Computed values

Zr2NbCo2 (Immm) by HISS -> theoretical Eg 0.00 eV
Li2SiS2Se (Imm2) by PBEsol -> theoretical Eg 1.90 eV
Hf3TiTa4Si4 (Amm2), uniaxial strain ∥ [010]: -3% by HSE06 -> theoretical Eg 0.00 eV
PbZn3SSe3 (Pmm2), uniaxial strain ∥ [010]: +1% by MN12-SX -> theoretical Eg 1.36 eV
ZnGeAs2 (Pmm2) by HSE06 -> theoretical Eg 0.22 eV [expt.: ZnGeAs2 (I-42d): band gap = 1.15 eV]
Ba2PbTe3 (P-3m1), under biaxial strain of -1% in the (0001) plane by HLE16 -> theoretical Eg 2.55 eV
SnZrO3 (P4mm) by LDA -> theoretical Eg 1.31 eV
CdHg3ZnTe5 (R3m) by LDA -> theoretical Eg 0.00 eV
CuAgAsO3 (Pc) by evGW@r2SCAN -> theoretical Eg 2.22 eV
C31H19N3 (Cc), at 3 gigapascals by HSE06+D3(BJ) -> theoretical Eg 2.89 eV
RbPH (P1), using the CsPH cell parameters by RS-DDH -> theoretical Eg 3.72 eV
MoWCoNi2Si4 (C2), at 8 gigapascals by BEEF-vdW -> theoretical Eg 0.00 eV
Ag3AlS4 (Pc) by HSE06 -> theoretical Eg 0.00 eV
SrB2F8 (P-3m1) by DD-r2SCANH -> theoretical Eg 14.35 eV
SbNiF6 (R-3), at 3 gigapascals by PBEsol+DMFT -> theoretical Eg 0.00 eV
CsNaCd2Sb2 (P-3m1), +3% uniaxial strain along [1-100], other dimensions held by PBEsol -> theoretical Eg 0.00 eV